{"compound": "SnSiO4", "space_group": "C2221", "system": "on the lattice of GeSiO4", "method": "r2SCAN meta-GGA", "VRH shear modulus G [GPa]": 13.60, "Hill-averaged Young's modulus [GPa]": 33.56}